## rhombohedral ordered Mg0.5Hg0.5S0.75Se0.25 (R3m)
PBEsol results
atomic volume: 25 Å³/atom

## cubic KFeO3 (Pm-3m)
LAK results
atomic volume: 11 Å³/atom